DFT-PBEsol run on Ge2Si3C2 (R3m, rhombohedral), at 4.5 GPa finished: volume = 14.1 Å³ per atom
DFT-HSE06 run on Mg5Zr3 (I4/mmm) finished: volume = 22.1 Å³ per atom